GGA-PBEsol run on beta-tin Si, H(i)[0], 32-atom cell finished: near-Fermi-level density of states (DOS, window half-width ≈ 0.4 eV) = 0.374 states/eV per atom
vdW-DF run on TiSnS2Se2 (space group P3m1, #156), Cu(i)[0], 24-atom cell, from the pure elements (remark: doubtful: it includes the strain energy of another functional's geometry) finished: formation energy E_f = 0.5 eV
HSE06@PBE run on SnPtS4 (space group P2/m, #10) finished: theoretical direct gap Eg,dir = 1.697 eV
GGA-PBEsol run on NaTl-type LiZn, (111)-oriented surface, 3.5 Å film finished: E_surf = 1.4 J m⁻²
GGA-PBE run on Si3C (space group R3m, #160), (11-20)-oriented surface, 5.1 Å film finished: E_surf = 1.0 J m⁻²
r2SCAN+SOC run on LaB2 (space group Fmmm, #69) finished: near-Fermi-level density of states (DOS, window half-width ≈ 0.4 eV) = 0.550 states/eV per atom
PET-OMat-S (machine-learned potential) run on In2GaN3 (space group P3m1, #156), Hg(Ga) (site 1 of 2), 1 in 6 finished: substitutional energy = 3.2 eV
PET-OMAD-S (machine-learned potential) run on Ta2O5 (space group Pmmn, #59), (010)-oriented surface, 13.1 Å film (remark: doubtful) finished: E_surf = 0.8 J m⁻²
GGA-PBE run on RuNiAl2 (space group P4/mmm, #123), (110)-oriented surface, 6.3 Å film finished: near-Fermi-level density of states (DOS, window half-width ≈ 0.2 eV) = 0.489 states/eV per atom
PBE+D3(BJ) run on HfSSe (space group P3m1), V substituting for Hf, 1 in 9 finished: substitutional energy = 2.7 eV
revPBE run on TaWMo2Si8 (space group Cmm2, #35), (010)-oriented surface, 11.8 Å film (remark: doubtful: it includes the strain energy of another functional's geometry) finished: E_surf = 2.2 J m⁻²
r²SCAN run on In4GaAs2Sb3 (space group Cm, #8) finished: cell parameter a = 7.686 Å, lattice constant b = 4.476 Å, c lattice constant = 18.39 Å, crystal density = 5.533 g/cm³, average distance from each atom to its closest neighbor = 2.686 Å, mean bond length at the In site for 4-fold coordination = 2.741 Å